BaV$_2$P$_2$ (I4/mmm), S$_{\mathrm{P}}$ defect, 1-in-10 replacement by r²SCAN => a-axis length 3.795 Å, lattice constant c 13.62 Å, ⟨d$_{NN}$⟩ (dopant site, 4-fold coordination) 2.388 Å, volume change per atom -0.673 %
ScNiLiAl (Imm2) by r²SCAN => a-axis length 4.348 Å, length of lattice vector b 4.352 Å, lattice constant c 6.151 Å, ρ$_{calc}$ 3.926 g cm⁻³, average distance from each atom to its closest neighbor 2.662 Å, Li–neighbour distance averaged over the 8 closest atoms 2.663 Å